Calculated properties

r2SCAN+U+rVV10 run on CrF3·2H2O (P21/c, no. 14) finished: E_above_hull = 0.0 meV/atom, calculated density = 2.82 g/cc